DFT (PBEsol) predicts that Ta2Ru (space group C2/m) has a volume of 16.2 Å³/atom.

HSE06+D3(BJ) gives C₁₈H₁₂N₂Se₂ (space group P1̄, #2) (remark: doubtful: it relaxed to a cell whose proportions differ from the given one's by over 8%) a theoretical smallest direct gap of 0.976 eV.